cubic perovskite BiAlO3 (Pm-3m) (at 6 GPa) was studied in DFT (PBEsol) (remark: without LO-TO splitting), where its highest Γ-point phonon frequency equals 744 cm⁻¹.